First-principles data

## the gas-phase protolysis Ru(CH3)Cp(CO)2 + HCOOH → Ru(HCOO)(CH3)(CO)2 + CpH
ωB97M-V//ωB97X-D3(BJ) (ωB97X-V for some structures) results
Eckart tunnelling correction κ for the highest-energy TS at 100 °C: 1.2
Eckart tunnelling correction κ for the highest-energy TS at 200 °C: 1.1
Eckart tunnelling correction κ for the highest-energy TS at 300 °C: 1.1
Eckart tunnelling correction κ for the highest-energy TS at 400 °C: 1

## BeO in P6_3mc, #186, WZ, [2-1-10] tension, other σij = 0
r2SCAN results
remark: past the first instability in r2SCAN
σ_true at 22.5% tensile strain: 45.1 GPa
σ_true at 25% tensile strain: 45.7 GPa
σ_true at 27.5% tensile strain: 45.7 GPa
σ_true at 30% tensile strain: 45.2 GPa
σ_true at 32.5% tensile strain: 44.1 GPa

## a free-standing (001) film of 6 cation layers cut from monoclinic (P21/c) Hf0.5Zr0.5O2, Hf and Zr in alternate planes, 2×1 cell, bare, doped with 1 N for O and 1 F for O per 53 Å² cell, dopants in the outermost cation layer at the face with the lower vacuum level before doping
one-shot HSE06 on r²SCAN+rVV10 orbitals and geometries results
remark: the same calculation in r2SCAN+rVV10 missed its lab check
segregation energy relative to the middle of the film (negative if favorable): -0.990 eV per N

## AsH3 on the unhydroxylated clean wz-ZnO(10-10) surface, molecular adsorption, coverage 0.75 nm⁻²
r²SCAN+rVV10 results
remark: not checked against measurements
adsorption energy (negative if bound): -0.88 eV